Calculated properties

formula	space group	system	functional	calculated band gap [eV]
SnTeS$_{4}$	P2/m	nanosheet, 4-layer-thick film	r2SCAN+D3(BJ)-ATM	0.96
RuY$_{2}$Ca	-	(110)-oriented film, ca. 10 Å thick, in the ordered crystal's own setting	HSE	0.00